Q: What does r2SCAN give for the V<sub>Te</sub><sup>0</sup> defect (next to 1 Cd, 2 Mg and 1 Zn) in CdMg<sub>2</sub>Te<sub>4</sub>Zn (Amm2, No. 38) (48 atoms per supercell, pure elements as reference)?
A: The E<sub>f</sub> is 3.12 eV.

Q: What does optPBE-vdW give for a (0001)-oriented surface of InSn<sub>3</sub> (P6<sub>3</sub>/mmc, No. 194) (t<sub>film</sub> = 10.9 Å) (remark: doubtful)?
A: The near-Fermi-level density of states (DOS, window half-width ≈ 0.2 eV) is 0.496 states/eV per atom.

Q: What does PBEsol give for the (11-20) surface of ScAgGe (P-6m2) (8.6 Å film)?
A: The near-Fermi-level density of states (DOS, window half-width ≈ 0.2 eV) is 0.668 states/eV per atom.

Task: estimate the r2SCAN result for Mo substituting for Ta in TaVN (P3m1) (1 in 9).
Answer: near-Fermi-level density of states (DOS, window half-width ≈ 0.4 eV) 0.548 states/eV per atom

Task: estimate the PBEsol result for the H<sub>i</sub><sup>0</sup> defect in Ga<sub>3</sub>Ge<sub>2</sub>PtSc<sub>2</sub>Y (Amm2, No. 38) (36 atoms per supercell).
Answer: near-Fermi-level density of states (DOS, window half-width ≈ 0.4 eV) 0.410 states/eV per atom

Q: What does rev-vdW-DF2 give for Ba<sub>2</sub>S (P4/nmm, No. 129)?
A: The near-Fermi-level density of states (DOS, window half-width ≈ 0.4 eV) is 0.820 states/eV per atom.

Q: What does r2SCAN give for a (100)-oriented surface of CeCoGe<sub>3</sub> (I4mm, No. 107) (t<sub>film</sub> = 10.6 Å)?
A: The vacuum work function is 4.07 eV.

Q: What does HISS+SOC give for BiKSeTe (R3m, No. 160)?
A: The computed minimum direct band gap is 1.196 eV.

Q: What does r2SCAN give for the Y<sub>Sc</sub> defect in Al<sub>2</sub>Sc (P6<sub>3</sub>/mmc, No. 194) (1 out of 12)?
A: The near-Fermi-level density of states (DOS, window half-width ≈ 0.4 eV) is 0.544 states/eV per atom.

Task: estimate the LDA result for a (001) film of RbAgS3 (about 10 Å thick (on the ordered crystal's own axes)).
Answer: ionization potential 4.77 eV

Q: What does r²SCAN+SOC give for FrLiPo (P4/nmm, No. 129) (remark: doubtful: it includes the strain energy of another functional's geometry)?
A: The ΔH<sub>f</sub> is -1.00 eV atom⁻¹.

Task: estimate the r²SCAN+rVV10 result for AtI<sub>7</sub>Pb<sub>4</sub> (Cm, No. 8).
Answer: computed band gap E<sub>g</sub> 2.49 eV

Q: What does LDA give for a nanosheet of MoS<sub>6</sub>V<sub>2</sub> (C2/m, No. 12) (1-layer)?
A: The near-Fermi-level density of states (DOS, window half-width ≈ 0.2 eV) is 0.427 states/eV per atom.

Q: What does PBEsol give for the (001) surface of LiTiSi2O6 (C2/c) (7.4 Å film)?
A: The highest spin moment of any atom is 0.077 μB.

Q: What does r2SCAN give for BaO<sub>4</sub>Pb<sub>2</sub>Sr (Cmmm, No. 65)?
A: The compression modulus is 92 GPa.

Task: estimate the r²SCAN+rVV10 result for the (11-20) surface of IrCo4Ag3 (P3m1) (4.0 Å film).
Answer: near-Fermi-level density of states (DOS, window half-width ≈ 0.2 eV) 0.601 states/eV per atom and highest spin moment of any atom 2.182 μB

Q: What does HSE12s give for Al<sub>4</sub>AsCs<sub>4</sub>Te<sub>7</sub> (P1, No. 1) (dopants far apart) (remark: doubtful: it includes the strain energy of another functional's geometry)?
A: The E<sub>int</sub> of the pair (< 0 for attraction) is 0.011 eV.

Task: estimate the r²SCAN+D3(BJ) result for Br<sub>5</sub>ClTa<sub>2</sub>Zn (Cm, No. 8).
Answer: mass density 6.729 g/cm3, mean nearest-neighbour (NN) spacing 2.548 Å, a 14.52 Å, cell parameter along the b axis 3.519 Å, cell length c 8.943 Å and interaxial angle β in the conventional cell 111.3 deg

Q: What does r2SCAN give for the Ga<sub>Au</sub> defect (next to 9 Au and 3 Sn) in ζ′-Au<sub>5</sub>Sn (1 out of 20) (remark: doubtful)?
A: The near-Fermi-level density of states (DOS, window half-width ≈ 0.4 eV) is 0.263 states/eV per atom.

Q: What does r²SCAN+SOC give for the V<sub>Sc</sub><sup>0</sup> defect (next to 1 Cu, 4 Ir, 3 Mg and 6 Sc) in CuIr<sub>2</sub>MgSc<sub>4</sub> (R-3m, No. 166) (32 atoms per supercell)?
A: The near-Fermi-level density of states (DOS, window half-width ≈ 0.4 eV) is 0.610 states/eV per atom.

Q: What does vdW-DF-cx give for the V<sub>Ta</sub><sup>0</sup> defect (site 1 of 2) in AlC<sub>2</sub>Ta<sub>2</sub>Zr<sub>3</sub> (P3m1, No. 156) (32 atoms per supercell, pure elements as reference) (remark: doubtful: it includes the strain energy of another functional's geometry)?
A: The E<sub>f</sub> is 3.70 eV.

Q: What does SevenNet-l3i5+D3(BJ) (machine-learned potential) give for the Cr<sub>Sb</sub> defect in rhombohedral Sb<sub>2</sub>Te<sub>3</sub> (R-3m, No. 166) (1 out of 14)?
A: The ΔE<sub>sub</sub> is -0.21 eV.

Q: What does MGGAC give for a (110)-oriented surface of Br<sub>4</sub>Cl<sub>2</sub>IrK<sub>2</sub> (C2/m, No. 12) (t<sub>film</sub> = 11.5 Å)?
A: The magnetic moment per atom is 0.11 Bohr magnetons per atom.

Q: What does PBEsol give for Bi substituting for Al in NbRu2Al (Fm-3m) (1 in 8)?
A: The ΔE<sub>sub</sub> is 3.63 eV.

Task: estimate the PET-OMAD-S (machine-learned potential) result for a (11-20)-oriented surface of HSSc (P-6m2, No. 187) (t<sub>film</sub> = 6.9 Å).
Answer: surface energy per unit area 1.38 J/m2

Q: What does PBEsol give for the (11-20) surface of La5As4Bi (R-3m) (4.4 Å film)?
A: The electron affinity (EA) is 2.75 eV.

Q: What does r²SCAN+D3(BJ) give for HfZrS4 (C2/c)?
A: The median optical transition energy is 4.817 eV.

Q: What does WC give for the Nb<sub>V</sub> defect in wolframite-type InO<sub>4</sub>V (1 out of 4)?
A: The computed maximum gap around the Fermi energy is 1.785 eV and the computed energy of the lowest unoccupied state relative to the highest occupied state is 1.785 eV.

Q: What does r²SCAN+SOC give for a (100)-oriented surface of CsLi<sub>2</sub>Sb (Pmmn, No. 59) (t<sub>film</sub> = 14.3 Å)?
A: The electron affinity (EA) is 2.05 eV.

Q: What does PBEsol give for F<sub>4</sub>NaV (P2<sub>1</sub>/c, No. 14)?
A: The ΔH<sub>f</sub> is -2.85 eV atom⁻¹.

Task: estimate the revTPSS result for a neutral Sn interstitial in ScZrSnC (P-6m2) (32-atom cell).
Answer: near-Fermi-level density of states (DOS, window half-width ≈ 0.4 eV) 0.353 states/eV per atom

Q: What does N12-SX give for a (010)-oriented surface of Ag<sub>2</sub>Se<sub>3</sub>Sn (Fdd2, No. 43) (t<sub>film</sub> = 19.2 Å)?
A: The computed minimum direct band gap is 0.947 eV.